Calculated properties

When an In atom (bonded to 5 O; 2.57 Å from the defect) at an O vacancy holding two H (charge +2; as one H on metal and a hydroxyl; the missing O was bonded to 3 In and 1 Zn; nearest metals In at 2.1 Å, In at 2.1 Å, In at 2.6 Å, Zn at 2.7 Å and Ga at 3.2 Å) in melt-quenched amorphous InGaZnO4 (quench rate 3 K/ps) is calculated with HSE06 on r2SCAN geometries (remark: such values missed their lab check, which had only other elements; a learned potential made the glass), the quadrupole coupling C_Q of ¹¹⁵In is 205 MHz.